Computed values

Compound, Case, Method, Remark, Result
gaseous PH(NEtMe)2, name: bis(ethylmethylamino)phosphine, binary-encounter-Bethe (BEB) theory on Hartree-Fock orbitals with an ωB97M-V threshold, not checked against measurements, "electron-impact ionization rate coefficient (Maxwellian electrons, kT = 2 eV) 7.5e-16 m³/s; electron-impact ionization rate coefficient (Maxwellian electrons, kT = 3 eV) 5.2e-15 m³/s; electron-impact ionization rate coefficient (Maxwellian electrons, kT = 5 eV) 3.1e-14 m³/s; electron-impact ionization rate coefficient (Maxwellian electrons, kT = 10 eV) 1.6e-13 m³/s"
gaseous RuH4, name: ruthenium tetrahydride, binary-encounter-Bethe (BEB) theory on G0W0 levels//ωB97X-D3(BJ), not checked against measurements, "electron-impact ionization rate coefficient (Maxwellian electrons, kT = 2 eV) 4.7e-16 m³/s; electron-impact ionization rate coefficient (Maxwellian electrons, kT = 3 eV) 3.2e-15 m³/s; electron-impact ionization rate coefficient (Maxwellian electrons, kT = 5 eV) 1.8e-14 m³/s; electron-impact ionization rate coefficient (Maxwellian electrons, kT = 10 eV) 7.7e-14 m³/s"
gaseous IrF3Cl, name: chlorotrifluoroiridium, binary-encounter-Bethe (BEB) theory on G0W0 levels//ωB97X-D3(BJ), not checked against measurements, "electron-impact ionization rate coefficient (Maxwellian electrons, kT = 2 eV) 8.5e-17 m³/s; electron-impact ionization rate coefficient (Maxwellian electrons, kT = 3 eV) 1e-15 m³/s; electron-impact ionization rate coefficient (Maxwellian electrons, kT = 5 eV) 9.2e-15 m³/s; electron-impact ionization rate coefficient (Maxwellian electrons, kT = 10 eV) 6.1e-14 m³/s"
gaseous B(OH)2, name: dihydroxoboron, binary-encounter-Bethe (BEB) theory on G0W0 levels//ωB97X-D3(BJ), not checked against measurements, "electron-impact ionization rate coefficient (Maxwellian electrons, kT = 2 eV) 1.6e-16 m³/s; electron-impact ionization rate coefficient (Maxwellian electrons, kT = 3 eV) 1.1e-15 m³/s; electron-impact ionization rate coefficient (Maxwellian electrons, kT = 5 eV) 6.7e-15 m³/s; electron-impact ionization rate coefficient (Maxwellian electrons, kT = 10 eV) 3.5e-14 m³/s"
gaseous HfCp(OMe)2, name: (cyclopentadienyl)dimethoxohafnium, binary-encounter-Bethe (BEB) theory on G0W0 levels//ωB97X-D3(BJ), not checked against measurements, "electron-impact ionization rate coefficient (Maxwellian electrons, kT = 2 eV) 2.2e-15 m³/s; electron-impact ionization rate coefficient (Maxwellian electrons, kT = 3 eV) 1e-14 m³/s; electron-impact ionization rate coefficient (Maxwellian electrons, kT = 5 eV) 4.9e-14 m³/s; electron-impact ionization rate coefficient (Maxwellian electrons, kT = 10 eV) 2.1e-13 m³/s"
gaseous TaCl4(NEt2), name: tetrachloro(diethylamido)tantalum, binary-encounter-Bethe (BEB) theory on G0W0 levels//ωB97X-D3(BJ), not checked against measurements, "electron-impact ionization rate coefficient (Maxwellian electrons, kT = 2 eV) 6.3e-16 m³/s; electron-impact ionization rate coefficient (Maxwellian electrons, kT = 3 eV) 5.9e-15 m³/s; electron-impact ionization rate coefficient (Maxwellian electrons, kT = 5 eV) 4.2e-14 m³/s; electron-impact ionization rate coefficient (Maxwellian electrons, kT = 10 eV) 2.2e-13 m³/s"
gaseous SiBr2I2, name: dibromodiiodosilane, binary-encounter-Bethe (BEB) theory on G0W0 levels//ωB97X-D3(BJ), not checked against measurements, "electron-impact ionization rate coefficient (Maxwellian electrons, kT = 2 eV) 8.8e-16 m³/s; electron-impact ionization rate coefficient (Maxwellian electrons, kT = 3 eV) 6.9e-15 m³/s; electron-impact ionization rate coefficient (Maxwellian electrons, kT = 5 eV) 4.2e-14 m³/s; electron-impact ionization rate coefficient (Maxwellian electrons, kT = 10 eV) 1.9e-13 m³/s"
gaseous NO2, name: nitrogen dioxide, binary-encounter-Bethe (BEB) theory on Hartree-Fock orbitals with an ωB97M-V threshold, not checked against measurements, "electron-impact ionization rate coefficient (Maxwellian electrons, kT = 2 eV) 2.2e-17 m³/s; electron-impact ionization rate coefficient (Maxwellian electrons, kT = 3 eV) 2.6e-16 m³/s; electron-impact ionization rate coefficient (Maxwellian electrons, kT = 5 eV) 2.4e-15 m³/s"